Computed values

When the (001) surface of SrEr2S4 [Pnma] (ending in S over S and Sr) is calculated with r2SCAN meta-GGA (remark: 4f levels left out), the occupied surface-state level above the bulk VBM is 0.13 eV and the tensile surface stress τ averaged over in-plane directions is 0.4 N/m.
When the InTa3O9 (102) surface [P21/m, no. 11] (top layer 2 O, then O) is calculated with r2SCAN meta-GGA, the occupied surface-state level above the bulk VBM is 0.59 eV, the depth of empty surface states below the conduction band minimum is 0.27 eV and the tensile surface stress τ averaged over in-plane directions is 0.9 N/m.
When the Rb4P2S6·6H2O (11-1) surface [P21/c, no. 14] (top layer 4 H (out of RbS2H4), then O, O (out of RbO), Rb, Rb (out of RbO), RbS2 (out of RbS2H4) and H) is calculated with r2SCAN meta-GGA, the occupied surface-state level above the bulk VBM is 0.19 eV and the tensile surface stress τ averaged over in-plane directions is 0.2 N/m.
We ran r2SCAN meta-GGA on the Li4GeO4 (221) surface [Cmcm, no. 63] (top layer half a layer of Li, then Li, 2 O (out of LiO2), Li (out of LiO2), O, Li, GeO, half a layer of Li and GeO) and found that its occupied surface-state level above the bulk VBM is 0.15 eV, its depth of empty surface states below the conduction band minimum is 0.75 eV and its tensile surface stress τ averaged over in-plane directions is 0.1 N/m.
We ran r2SCAN meta-GGA on the (110) surface of LaB3O6 [C2/c] (ending in O over O and B) and found that its occupied surface-state level above the bulk VBM is 0.55 eV and its tensile surface stress τ averaged over in-plane directions is 1.2 N/m.
We ran r²SCAN+rVV10 on the C2H8Cl2CuN4 (001) surface [C2/c, no. 15] (top layer H (out of H3N), then half a layer of H, half a layer of C2H4, half a layer of H, CN, Cl, H2N (out of H3N) and HN) and found that its occupied surface-state level above the bulk VBM is 0.17 eV and its tensile surface stress τ averaged over in-plane directions is 0.0 N/m.
We ran r2SCAN meta-GGA on the MgZnO2 (102) surface [I-42d, no. 122] (top layer MgZnO2, then MgZnO2) and found that its occupied surface-state level above the bulk VBM is 0.25 eV and its tensile surface stress τ averaged over in-plane directions is -0.8 N/m.
We ran r2SCAN meta-GGA on the BaSrCaMgSi2O8 (11-20) surface [P3m1, no. 156] (top layer 2 O, then BaSrCaMgSi2O4) and found that its occupied surface-state level above the bulk VBM is 0.43 eV, its depth of empty surface states below the conduction band minimum is 1.15 eV and its tensile surface stress τ averaged over in-plane directions is 0.2 N/m.
We ran r²SCAN+rVV10 on the anti-Ruddlesden-Popper Sr4P2O (001) surface [I4/mmm, no. 139] (top layer Sr, then P) and found that its occupied surface-state level above the bulk VBM is 0.30 eV and its tensile surface stress τ averaged over in-plane directions is 1.1 N/m.
We ran r2SCAN meta-GGA on the LaZnPO (102) surface [P4/nmm, no. 129] (top layer ZnO, then P) and found that its occupied surface-state level above the bulk VBM is 0.15 eV and its tensile surface stress τ averaged over in-plane directions is 1.5 N/m.
When the BaIn2(P2O7)2 (010) surface [C2/c, no. 15] (top layer half a layer of O, then half a layer of Ba, 2 P, half a layer of O and 2 O) is calculated with r2SCAN meta-GGA, the occupied surface-state level above the bulk VBM is 0.66 eV, the depth of empty surface states below the conduction band minimum is 0.79 eV and the tensile surface stress τ averaged over in-plane directions is 1.0 N/m.
When the defect chalcopyrite CoGa2S4 (001) surface (top layer half a layer of Ga, then 2 S) is calculated with r2SCAN meta-GGA, the occupied surface-state level above the bulk VBM is 0.38 eV, the depth of empty surface states below the conduction band minimum is 0.38 eV and the tensile surface stress τ averaged over in-plane directions is 0.2 N/m.
When the (112) surface of Cu3Nb2O8 [P-1] (ending in O over O) is calculated with r2SCAN meta-GGA, the occupied surface-state level above the bulk VBM is 0.13 eV, the depth of empty surface states below the conduction band minimum is 0.27 eV and the tensile surface stress τ averaged over in-plane directions is 0.2 N/m.
When the Sr3Se2S (10-11) surface [P-3m1, no. 164] (top layer half a layer of Sr, then Se, Sr and S) is calculated with r²SCAN+rVV10, the occupied surface-state level above the bulk VBM is 0.20 eV and the tensile surface stress τ averaged over in-plane directions is 0.2 N/m.
When the (001) surface of Ba3CaSb2O9 [C2/c] (ending in half a plane of Ca over O) is calculated with r2SCAN meta-GGA, the occupied surface-state level above the bulk VBM is 0.21 eV, the depth of empty surface states below the conduction band minimum is 0.83 eV and the tensile surface stress τ averaged over in-plane directions is -0.2 N/m.
When the Ba5Si2N6 (001) surface [P212121, no. 19] (top layer Ba, then BaN) is calculated with r2SCAN meta-GGA (remark: The ionisation energy lies outside the usual range, so it may be wrong), the occupied surface-state level above the bulk VBM is 0.17 eV, the depth of empty surface states below the conduction band minimum is 1.40 eV and the tensile surface stress τ averaged over in-plane directions is 0.8 N/m.